| Crystal | Space group | Functional | Result |
|---|---|---|---|
| V3Fe5 | Cmmm | r2SCAN | permittivity at 633 nm (ε1) 6.4; permittivity at 633 nm (ε2) 21 |
| orthorhombic ScMnNi | Imma | r2SCAN | formation energy -0.35 eV/atom |
| orthorhombic WNi₂Rh | Pnma | r2SCAN | interband ε2 (3 eV) 32; interband ε2 (5 eV) 9.2 |
| tetragonal Fe₂PtCu | P4/mmm | r2SCAN | site moments (Fe) 3.10 μB; site moments (Pt) 0.36 μB; site moments (Cu) 0.13 μB |
| triclinic KFe(HSO₄)(SO₄)·2H₂O | P1 | r2SCAN+U shifted to the HSE06 gap | onset of direct absorption at 1 per μm 6.27 eV; calculated onset above band gap 2.01 eV; onset of direct absorption at 10 per μm 7.29 eV; direct absorption at 589 nm 0.00 per μm; efficiency of an ideal solar cell 0.5 μm thick by direct absorption 0.0 % |
| tetragonal TiRuIr₂ | P4/mmm | r2SCAN | interband ε2 (3 eV) 32; interband ε2 (5 eV) 8.3 |
| orthorhombic Gd₂WO₆ | P2₁2₁2₁ | r2SCAN | electrons per atom (filled shells, O 2p) 4.9; band centre from the valence band top (filled shells, O 2p) -2.03 eV |
| monoclinic K₂Sb₄S₇ | C2/c | r2SCAN+rVV10 | gap slope with pressure -164 meV/GPa; calculated gap slope with log volume 3.64 eV; calculated least direct gap slope with log volume 3.06 eV; hydrostatic bulk modulus 22.1 GPa |
| Sn4SbTe2S | P2/m | r2SCAN+rVV10 | states at Fermi level with spin-orbit coupling 0.38 per eV per atom |
| Ca4Te3S | P2/c | r2SCAN+rVV10 | field gradient Vzz (S) -0.71 ×10²¹ V/m²; field gradient's asymmetry (S) 0.75; quadrupole coupling size (S) 1.19 MHz; highest NQR line (S) 0.650 MHz |
| tetragonal Li₂IrPdN | P4/mmm | r2SCAN | width of hyperbolic range 0.00 eV; mean interband ε2 from 800 to 2500 nm 15 |
| tetragonal Li₂VPN₄ | I4̄ | r2SCAN | mean Bader charge (Li) 0.89 e; mean Bader charge (V) 2.03 e; mean Bader charge (P) 3.55 e; mean Bader charge (N) -1.84 e |
| orthorhombic Ba₂CeNiO₅ | Cmc2₁ | r2SCAN+U shifted to the HSE06 gap | onset of direct absorption at 1 per μm 3.51 eV; calculated onset above band gap 0.48 eV; onset of direct absorption at 10 per μm 4.18 eV; direct absorption at 589 nm 0.00 per μm; efficiency of an ideal solar cell 0.5 μm thick by direct absorption 2.3 % |
| CaLa14Sc | P4/mmm | r2SCAN | formation energy 0.01 eV/atom |
| monoclinic KB₄O₆F | Cc | r2SCAN | formation energy -2.65 eV/atom |
| triclinic C₂₀H₁₄O₄ | P1̄ | HSE06 | calculated least direct gap 3.12 eV; calculated band gap with spin-orbit coupling 3.12 eV |